First-principles data

Compound & Symmetry & System & Functional & Remark & Energy of formation [eV per atom] \\
\hline
Hf5S7Se3 & Cm & sheet, 1 layer & rVV10 & - & -1.48 \\
Ba8AuIn2 & #12 & - & PET-OMAD-S (machine-learned potential) & - & -0.29 \\
SrCa3Ge2O8 & #38 & - & DFT-r2SCAN & - & -2.72 \\
Zn6SSe2Te3 & P3m1 & - & DFT-PBEsol & - & -0.52 \\
RhCoZnAl & #216 & - & DFT-HSE06 & doubtful: it includes the strain energy of another functional's geometry & -0.52 \\
YTi2Ga2 & #139 & - & DFT-PBEsol & - & -0.45 \\
BaCuSn & #129 & - & DFT-PBEsol & - & -0.41 \\
Fr2Cs2CuBr3 & #65 & - & DFT-PBEsol & - & -1.22 \\